Computed values

## the reaction CH3C(N)CH2O* + O* → CH3C(N)CHO* + OH* on Cu(111)
harmonic transition-state theory on r2SCAN+rVV10//rev-vdW-DF2 results
remark: the same calculation in rev-vdW-DF2 missed its lab check on barriers
log10 of the forward rate constant in s⁻¹ (200 °C, per site at unit coverages): 4.3
log10 of the forward rate constant in s⁻¹ (300 °C, per site at unit coverages): 5.7
log10 of the forward rate constant in s⁻¹ (400 °C, per site at unit coverages): 6.7
log10 of the backward rate constant in s⁻¹ (300 °C, per site at unit coverages): 2.5

## O atom loss from gaseous WO₂(NH₂)₂ to form WO(NH₂)₂
PBE0-D3(BJ)//ωB97X-D3(BJ) results
remark: not checked against measurements
bond dissociation energy at 0 K: 7.16 eV

## O(2×2)/Ru(0001) surface with hcp-site O at 1/4 ML coverage, surface Ru atom (bonded to 9 Ru, and to F of the adsorbate; 1.2 Å below the adsorbate-free surface's top heavy atom; one of 3 alike) beside reacted SF6 (split into F3S (with no bond to the surface) and 3 × F (on Ru)), surface coverage 0.99 nm⁻²
r2SCAN+rVV10 results
remark: other products may be lower
shortest bond length Ru-Ru: 2.55 Å
longest bond length Ru-Ru: 2.77 Å
bond length Ru-F (to the adsorbate): 2.08 Å

## amorphous oxide with a metal composition of In:Ga:Zn = 5:1:6, O atom (bonded to 1 In and 3 Zn; 3.79 Å from the defect) at interstitial H (charge -1; as H on metal; nearest metals Zn at 1.6 Å, Zn at 1.7 Å, In at 2.7 Å, In at 3.4 Å and Ga at 3.6 Å)
HSE06 on r2SCAN geometries results
remark: such values missed their lab check; a learned potential made the glass; usually not the lowest form at this charge; includes a lasting rearrangement of the glass
quadrupole coupling C_Q of ¹⁷O: -2.03 MHz

## boron atom replacing selenium in a free-standing 1T-PtSe₂ monolayer
r2SCAN+rVV10 with spin–orbit coupling results
remark: such values missed their lab check
transition level above valence band (+1/0): -0.15 eV
transition level below conduction band (+1/0): 1.54 eV
transition level relative to the vacuum level (+1/0): -5.90 eV
transition level above valence band (0/-1): 0.66 eV
transition level below conduction band (0/-1): 0.73 eV
transition level relative to the vacuum level (0/-1): -5.09 eV

## clean (110) surface of molybdenum, reaction Hf(NMe2)4 → Hf(NMe2)3* + NMe2* (Hf(NMe2)4 = tetrakis(dimethylamido)hafnium) at a full inhibitor layer of ethanol (bound by EtOH → C2H5O* + ½ H2; 5.9 per nm²), simulation cell cross-section 1.54 nm²
r2SCAN+rVV10 results
remark: not checked against measurements
transition-state energy (relative to the separated reactants): 2.34 eV
activation barrier (from the adsorbed state): 2.97 eV
shift of the transition-state energy by the inhibitor (inhibited less uninhibited surface, each at its best site): 5.54 eV

## zinc-blende GaAs [F-43m], vacancy of Ga, charge -2, spin 1/2, about C3v symmetry, nucleus: As with 3 Ga at 2.43 to 2.44 Å, 3.7 Å from the atom with the most spin, mean of 3 alike
PBEsol on HSE06 geometries results
remark: sensitive to the k-mesh
quadrupole coupling eQVzz/h of ⁷⁵As: -39.4 MHz
net spin on the atom (in its Voronoi cell): 0.034 electrons

## scandium-doped ZrO₂ in the polar Pca2_1 phase, Sc on 6.25% of cation sites with compensating V_O on 1.56% of O sites, (111) growth plane, -1% biaxial strain, disorder represented by a single quasi-random Zr₃₀Sc₂O₆₃ supercell
DFT-LDA results
remark: not checked against measurements
lattice constant a: 5.177 Å
lattice constant b: 4.992 Å
lattice constant c: 5.034 Å